amorphous InGaZnO4 of low density (5.24 g/cm³), O atom (bonded to 1 In, 1 Ga and 1 Zn at 1.82 to 2.11 Å), defect-free, quenched sample 8 by r2SCAN with semicore states (remark: such values missed their lab check; a learned potential made the glass) → quadrupole coupling C_Q of ¹⁷O 4.42 MHz